Relaxed structures from a DFT study of the reaction CH3OH* → CH3* + OH* on Mo(110) precovered with 10.7 O per nm²

They can include metastable forms and reference structures, such as a clean host or a free molecule. Learned potentials proposed many of the starting structures, and made any amorphous part.

A slab (Mo64O12), relaxed in rev-vdW-DF2 with the first 32 atoms held:
76
Lattice="10.9074 0 0 -3.6358 10.2836 0 0 0 25" pbc="T T F"
Mo 0 0 6
Mo 2.727 0 6
Mo 5.454 0 6
Mo 8.181 0 6
Mo -0.909 2.571 6
Mo 1.818 2.571 6
Mo 4.545 2.571 6
Mo 7.272 2.571 6
Mo -1.818 5.142 6
Mo 0.909 5.142 6
Mo 3.636 5.142 6
Mo 6.363 5.142 6
Mo -2.727 7.713 6
Mo 0 7.713 6
Mo 2.727 7.713 6
Mo 5.454 7.713 6
Mo 0.909 1.285 8.226
Mo 3.636 1.285 8.226
Mo 6.363 1.285 8.226
Mo 9.089 1.285 8.226
Mo 0 3.856 8.226
Mo 2.727 3.856 8.226
Mo 5.454 3.856 8.226
Mo 8.181 3.856 8.226
Mo -0.909 6.427 8.226
Mo 1.818 6.427 8.226
Mo 4.545 6.427 8.226
Mo 7.272 6.427 8.226
Mo -1.818 8.998 8.226
Mo 0.909 8.998 8.226
Mo 3.636 8.998 8.226
Mo 6.363 8.998 8.226
Mo 2.715 0.015 10.45
Mo 9.994 2.542 10.45
Mo 9.092 5.109 10.44
Mo 0.855 5.178 10.442
Mo 8.188 7.684 10.445
Mo 8.174 0.005 10.467
Mo 5.429 0.061 10.473
Mo 1.773 2.588 10.49
Mo 4.522 2.644 10.468
Mo 7.266 2.58 10.473
Mo 3.586 5.208 10.489
Mo 6.357 5.164 10.488
Mo -0.042 7.736 10.457
Mo 5.45 7.736 10.495
Mo 2.693 7.773 10.482
Mo -3.626 10.269 10.481
Mo 2.525 4.143 12.641
Mo 0.993 1.053 12.7
Mo 9.043 1.17 12.698
Mo 6.289 1.409 12.737
Mo 3.589 1.665 12.683
Mo -0.117 3.622 12.708
Mo 8.111 3.77 12.664
Mo 5.341 3.989 12.739
Mo -0.911 6.16 12.669
Mo 7.248 6.321 12.675
Mo 4.41 6.521 12.749
Mo 1.685 6.854 12.688
Mo -1.821 8.76 12.67
Mo 6.352 8.873 12.69
Mo 3.538 9.131 12.743
Mo 0.801 9.388 12.709
O 0.863 5.159 13.639
O 2.6 0.134 13.674
O -0.154 7.784 13.667
O -0.323 2.001 13.857
O 7.783 2.197 13.903
O 4.946 2.369 13.943
O 6.853 4.747 13.896
O 3.937 4.874 13.889
O 5.942 7.277 13.877
O 3.116 7.5 13.944
O 5.08 9.829 13.911
O 2.223 10.084 13.945
